According to HSE06, Na₃KO₂ [Imma] has a ΔH_mix relative to K₂O (P42/mnm) and Na₂O (P42/mnm) of 26.52 meV per atom.

According to PBEsol, Na₇KO₄ [Imm2] has a ΔH_mix relative to K₂O (P42/mnm) and Na₂O (P42/mnm) of 14.03 meV per atom.

According to LDA, Na₃K₅O₄ [Imm2] (remark: doubtful: it includes the strain energy of another functional's geometry) has a ΔH_mix relative to K₂O (P42/mnm) and Na₂O (P42/mnm) of 13.66 meV per atom.